Relaxed structures from a DFT study of HBr adsorbed on bare amorphous Al2O3

They can include metastable forms and reference structures, such as a clean host or a free molecule. Learned potentials proposed many of the starting structures, and made any amorphous part.

A slab (Al36BrH7O57), relaxed in r2SCAN+rVV10 with the first 52 atoms held:
101
Lattice="10.3634 0 0 -0.0736 10.699 0 0 0 27" pbc="T T F"
H 0.559 4.656 5
H 9.607 0.713 5.199
H 5.632 10.403 5.731
O 0.467 5.129 5.829
O 9.748 10.666 5.761
H 9.216 6.821 6.071
O 5.081 10.394 6.52
H 5.85 3.325 6.611
H 1.074 0.032 6.696
O 8.667 6.339 6.703
O 9.895 2.857 6.856
O 7.309 9.059 6.923
O 7.394 1.112 7.008
O 5.21 2.731 7.013
O 2.407 3.369 7.13
Al 9.449 4.684 7.081
Al 1.776 5.05 7.104
O 2.843 6.349 7.106
Al 8.641 10.293 7.097
O 1.708 0.529 7.281
Al 1.059 2.227 7.485
Al 5.694 1.061 7.626
O 7.882 4.029 7.639
O 9.609 8.793 7.656
Al 8.473 2.212 7.85
Al 5.698 9.097 7.78
Al 8.071 7.673 7.858
O 3.776 9.044 8.201
Al 3.864 3.176 8.336
O 0.419 4.942 8.326
O 9.387 0.712 8.424
Al 3.141 7.388 8.432
O 4.031 1.361 8.509
O 6.329 7.542 8.528
Al 2.936 10.63 8.5
O 5.972 10.427 8.972
Al 6.879 4.149 9.114
O 0.801 2.328 9.245
O 5.134 4.168 9.174
Al 10.305 8.272 9.16
O 1.593 7.613 9.329
O 9.011 7.104 9.36
O 7.605 2.534 9.503
O 2.728 4.054 9.619
Al 0.226 0.58 9.739
O 4.096 6.629 9.674
Al 0.954 4.024 9.782
O 1.936 10.629 9.955
O 7.274 5.504 10.122
Al 5.875 6.843 10.183
O 9.971 9.604 10.252
Al 4.009 4.947 10.604
Al 5.877 10.114 10.682
Al 8.924 6.036 10.757
Al 8.151 1.82 10.987
O 10.135 4.676 10.95
Al 1.878 7.192 11.053
O 9.804 1.292 11.234
O 6.279 8.395 11.161
O 7.269 0.358 11.415
O 0.165 7.346 11.536
O 2.465 5.612 11.628
O 5.218 5.941 11.634
O 4.402 10.548 11.591
Al 2.503 10.354 11.668
O 4.497 3.527 11.795
Al 10.12 9.017 11.899
O 2.637 8.491 11.957
O 2.296 1.444 12.176
O 7.547 2.762 12.418
O 8.521 5.874 12.491
O 0.836 10.21 12.566
O 8.579 9.018 12.747
Al 0.555 1.273 12.835
Al 3.476 2.502 12.795
Al 9.877 4.68 12.824
Al 6.928 8.36 12.833
Al 5.91 3.257 12.881
O -0.008 2.99 13.017
Al 7.89 10.629 13.025
Al 5.156 6.074 13.349
Al 4.897 0.009 13.377
Al 2.363 5.415 13.372
O 4.98 1.795 13.534
O 6.384 9.92 13.591
Al 8.8 2.659 13.806
O 0.698 5.58 13.814
Al 2.753 8.348 13.79
O 8.978 0.958 13.908
O 2.807 3.775 13.875
O 6.059 4.657 13.932
O 3.55 6.621 13.913
O 6.458 7.097 13.863
O 3.608 9.785 14.092
Al 7.731 5.743 14.157
O 8.677 4.242 14.395
H 2.234 3.281 14.548
Al 0.007 6.987 14.644
O 1.257 8.09 14.589
O 8.778 6.815 15.097
Br 1.431 1.461 15.249

A slab (Al36BrH7O57), relaxed in r2SCAN+rVV10 with the first 52 atoms held:
101
Lattice="10.3634 0 0 -0.0736 10.699 0 0 0 27" pbc="T T F"
H 0.559 4.656 5
H 9.607 0.713 5.199
H 5.632 10.403 5.731
O 0.467 5.129 5.829
O 9.748 10.666 5.761
H 9.216 6.821 6.071
O 5.081 10.394 6.52
H 5.85 3.325 6.611
H 1.074 0.032 6.696
O 8.667 6.339 6.703
O 9.895 2.857 6.856
O 7.309 9.059 6.923
O 7.394 1.112 7.008
O 5.21 2.731 7.013
O 2.407 3.369 7.13
Al 9.449 4.684 7.081
Al 1.776 5.05 7.104
O 2.843 6.349 7.106
Al 8.641 10.293 7.097
O 1.708 0.529 7.281
Al 1.059 2.227 7.485
Al 5.694 1.061 7.626
O 7.882 4.029 7.639
O 9.609 8.793 7.656
Al 8.473 2.212 7.85
Al 5.698 9.097 7.78
Al 8.071 7.673 7.858
O 3.776 9.044 8.201
Al 3.864 3.176 8.336
O 0.419 4.942 8.326
O 9.387 0.712 8.424
Al 3.141 7.388 8.432
O 4.031 1.361 8.509
O 6.329 7.542 8.528
Al 2.936 10.63 8.5
O 5.972 10.427 8.972
Al 6.879 4.149 9.114
O 0.801 2.328 9.245
O 5.134 4.168 9.174
Al 10.305 8.272 9.16
O 1.593 7.613 9.329
O 9.011 7.104 9.36
O 7.605 2.534 9.503
O 2.728 4.054 9.619
Al 0.226 0.58 9.739
O 4.096 6.629 9.674
Al 0.954 4.024 9.782
O 1.936 10.629 9.955
O 7.274 5.504 10.122
Al 5.875 6.843 10.183
O 9.971 9.604 10.252
Al 4.009 4.947 10.604
Al 5.866 10.114 10.677
Al 8.94 6.023 10.763
Al 8.108 1.836 10.995
O 10.129 4.62 10.98
Al 1.882 7.186 11.057
O 9.781 1.355 11.174
O 6.259 8.402 11.166
O 7.281 0.341 11.405
O 0.154 7.33 11.515
O 2.472 5.623 11.624
O 5.216 5.937 11.641
O 4.395 10.552 11.588
O 4.547 3.463 11.725
Al 2.496 10.37 11.69
Al 10.11 8.992 11.893
O 2.599 8.517 11.959
O 2.271 1.44 12.321
O 7.551 2.703 12.484
O 8.533 5.858 12.489
O 0.787 10.237 12.544
Al 0.454 1.286 12.661
O 8.562 8.993 12.738
Al 3.445 2.603 12.849
Al 6.897 8.36 12.838
Al 5.891 3.24 12.89
Al 9.89 4.641 12.87
Al 7.908 10.616 13.008
O 0.022 2.937 13.168
Al 4.88 0.036 13.365
Al 2.391 5.368 13.395
Al 5.124 6.049 13.362
O 4.959 1.798 13.554
O 6.388 9.95 13.61
O 9.121 0.897 13.829
O 0.706 5.609 13.787
Al 2.741 8.351 13.786
Al 8.767 2.619 13.905
O 2.951 3.857 13.884
O 6.092 4.654 13.926
O 3.536 6.675 13.908
O 6.434 7.095 13.864
Al 7.729 5.75 14.128
O 3.567 9.825 14.083
O 8.707 4.259 14.388
Al 0 7 14.597
O 1.216 8.151 14.572
O 8.774 6.83 15.083
H 7.248 0.726 16.214
Br 7.268 2.152 16.162

A slab (Al36BrH7O57), relaxed in r2SCAN+rVV10 with the first 52 atoms held:
101
Lattice="10.3634 0 0 -0.0736 10.699 0 0 0 27" pbc="T T F"
H 0.559 4.656 5
H 9.607 0.713 5.199
H 5.632 10.403 5.731
O 0.467 5.129 5.829
O 9.748 10.666 5.761
H 9.216 6.821 6.071
O 5.081 10.394 6.52
H 5.85 3.325 6.611
H 1.074 0.032 6.696
O 8.667 6.339 6.703
O 9.895 2.857 6.856
O 7.309 9.059 6.923
O 7.394 1.112 7.008
O 5.21 2.731 7.013
O 2.407 3.369 7.13
Al 9.449 4.684 7.081
Al 1.776 5.05 7.104
O 2.843 6.349 7.106
Al 8.641 10.293 7.097
O 1.708 0.529 7.281
Al 1.059 2.227 7.485
Al 5.694 1.061 7.626
O 7.882 4.029 7.639
O 9.609 8.793 7.656
Al 8.473 2.212 7.85
Al 5.698 9.097 7.78
Al 8.071 7.673 7.858
O 3.776 9.044 8.201
Al 3.864 3.176 8.336
O 0.419 4.942 8.326
O 9.387 0.712 8.424
Al 3.141 7.388 8.432
O 4.031 1.361 8.509
O 6.329 7.542 8.528
Al 2.936 10.63 8.5
O 5.972 10.427 8.972
Al 6.879 4.149 9.114
O 0.801 2.328 9.245
O 5.134 4.168 9.174
Al 10.305 8.272 9.16
O 1.593 7.613 9.329
O 9.011 7.104 9.36
O 7.605 2.534 9.503
O 2.728 4.054 9.619
Al 0.226 0.58 9.739
O 4.096 6.629 9.674
Al 0.954 4.024 9.782
O 1.936 10.629 9.955
O 7.274 5.504 10.122
Al 5.875 6.843 10.183
O 9.971 9.604 10.252
Al 4.009 4.947 10.604
Al 5.886 10.118 10.676
Al 8.964 6.044 10.773
Al 8.097 1.837 10.999
O 10.147 4.61 11.005
Al 1.826 7.17 11.045
O 6.287 8.397 11.139
O 9.777 1.383 11.174
O 7.247 0.376 11.48
O 0.093 7.325 11.467
O 4.398 10.544 11.541
O 2.454 5.628 11.629
O 4.585 3.477 11.682
O 5.206 5.966 11.66
Al 2.523 10.365 11.686
O 2.534 8.524 11.898
Al 10.116 9 11.959
O 2.345 1.512 12.202
O 7.588 2.812 12.418
Al 0.6 1.39 12.508
O 8.532 5.838 12.497
O 0.769 10.337 12.536
Al 3.502 2.638 12.817
Al 5.92 3.255 12.835
Al 6.898 8.338 12.804
O 8.538 9.051 12.792
Al 9.904 4.643 12.882
Al 7.781 10.628 13.138
O -0.006 2.878 13.206
Al 4.836 0.039 13.322
Al 2.382 5.391 13.403
Al 5.09 6.073 13.379
O 5.001 1.802 13.505
O 6.261 9.845 13.588
Al 2.633 8.388 13.72
O 3.019 3.895 13.846
O 0.702 5.553 13.84
Al 8.729 2.636 13.89
O 6.073 4.656 13.9
O 3.506 6.738 13.898
O 6.469 7.075 13.877
O 3.386 9.933 13.918
Al 7.668 5.661 14.05
O 8.627 0.978 14.202
O 1.037 8.156 14.305
O 8.693 4.258 14.424
Al 0.261 6.816 15.027
O 8.802 6.788 15.077
H 8.388 7.482 15.599
Br 1.017 6.301 17.112
